First-principles data

At the OFR2 level, Ta4AlC3 in P63/mmc shows a formation energy of -0.57 eV atom⁻¹.